* SiOCH model surface of methylated a-SiO2 (2.8 Si-CH3/nm², 1.4 OH/nm²), tris(dimethylamino)(methyl)silane adsorbed, 1.45 nm² supercell, gas pressure 10 Pa: transition-state theory on rev-vdW-DF2//r²SCAN+rVV10 (remark: not checked against measurements; one patch of a glass that a learned potential made; the slab may have a lower form) common logarithm of the fraction of sites occupied by the intact molecule at equilibrium at 250 °C, disregarding reactions -7.2